{"formula": "cubic V2Ti2O7", "sg": "No. 227", "xc": "HSE06", "calculated band gap Eg [eV]": 2.66}
{"formula": "triclinic Ag5Al4", "sg": "No. 2", "case": "-1.5% uniaxial deformation along [001]", "xc": "r2SCAN", "calculated band gap Eg [eV]": 0.00}
{"formula": "cubic KLaHfTiO6", "sg": "No. 216", "xc": "GW (G₀W₀@PBE)", "calculated band gap Eg [eV]": 3.93}
{"formula": "hexagonal Pd2AsTe", "sg": "No. 187", "xc": "OFR2", "calculated band gap Eg [eV]": 0.00}